Simulation summary

| Crystal | Space group | System | Theory | Remark | Result |
|---|---|---|---|---|---|
| wulfenite (MoPbO4) | I4_1/a | (001) face, 12.3 Å thick layer | PBE | - | ⟨d_NN⟩ 1.907 Å; slab thickness between the outermost nuclei 11.03 Å; smallest interatomic separation 1.745 Å |
| CuRuBC | Amm2 | (010) face, 5.3 Å thick layer | PBEsol | - | ⟨d_NN⟩ 1.863 Å; slab thickness between the outermost nuclei 3.579 Å; smallest interatomic separation 1.529 Å |
| ordered Ta0.25Nb0.75S2 | Cmmm | (100) face, 12.7 Å thick layer | PBEsol | - | ⟨d_NN⟩ 2.372 Å; slab thickness between the outermost nuclei 12.03 Å; smallest interatomic separation 2.293 Å |
| intermetallic TiTaAl4 | Amm2 | (010) face, 3.9 Å thick layer | PBEsol | - | ⟨d_NN⟩ 2.732 Å; slab thickness between the outermost nuclei 2.091 Å; smallest interatomic separation 2.638 Å |
| TaRu2Al | P4/mmm | (110) surface, 4.4 Å film | PBEsol | - | ⟨d_NN⟩ 2.557 Å; slab thickness between the outermost nuclei 2.324 Å; smallest interatomic separation 2.543 Å |
| MoCo3 | Pm-3m | (111) surface, 8.2 Å film | PBEsol | - | ⟨d_NN⟩ 2.414 Å; slab thickness between the outermost nuclei 6.093 Å; smallest interatomic separation 2.388 Å |
| LaMnSi2 | Cmcm | (001) surface, 8.0 Å film | PBEsol | - | ⟨d_NN⟩ 2.510 Å; slab thickness between the outermost nuclei 6.232 Å; smallest interatomic separation 2.303 Å |
| ThHg2 | P63/mmc | (11-20) surface, 4.8 Å film | r2SCAN | - | ⟨d_NN⟩ 3.215 Å; slab thickness between the outermost nuclei 3.042 Å; smallest interatomic separation 3.196 Å |
| hafnium tungsten chromium nitride HfW2CrN2 | P4mm | (110) face, 6.4 Å thick layer | LDA | doubtful | ⟨d_NN⟩ 2.058 Å; slab thickness between the outermost nuclei 4.710 Å; smallest interatomic separation 1.900 Å |
| 2H-WTe2 | - | 2D slab, 3-layer | rev-vdW-DF2 | - | ⟨d_NN⟩ 2.733 Å; geometric thickness (center to center of the outermost atoms) 17.85 Å; average layer-to-layer distance 7.108 Å |
| scandium tantalum ruthenium silicide ScTaRu2Si2 | Pmn2_1 | (100) face, 4.0 Å thick layer | PBE | - | ⟨d_NN⟩ 2.473 Å; slab thickness between the outermost nuclei 2.637 Å; smallest interatomic separation 2.352 Å |
| RhCuAl2 | C2/m | (010) surface, 4.3 Å film | PBEsol | - | ⟨d_NN⟩ 2.504 Å; slab thickness between the outermost nuclei 2.860 Å; smallest interatomic separation 2.436 Å |
| InGaSeTe | P3m1 | sheet, 2 layers | PBE+D3(BJ) | - | ⟨d_NN⟩ 2.643 Å; geometric thickness (center to center of the outermost atoms) 13.69 Å; average layer-to-layer distance 8.595 Å |
| lutetium fluoride LuF3 | P-3c1 | (0001) face, 10.3 Å thick layer | PBE | - | ⟨d_NN⟩ 2.269 Å; slab thickness between the outermost nuclei 9.184 Å; smallest interatomic separation 2.212 Å |
| L12 Pt3Ti | - | (111) face, 13.5 Å thick layer | PBEsol | - | ⟨d_NN⟩ 2.655 Å; slab thickness between the outermost nuclei 11.26 Å; smallest interatomic separation 2.580 Å |
| AlBN2 | Cm | (010) face, 6.8 Å thick layer | PBEsol | - | ⟨d_NN⟩ 1.564 Å; slab thickness between the outermost nuclei 5.651 Å; smallest interatomic separation 1.440 Å |